Computed values

Task: estimate the PBEsol+D3(BJ) result for Rb2SeCl4IBr [I4mm] (-1.2% biaxial strain in the (110) plane).
Answer: calculated electronic band gap 1.34 eV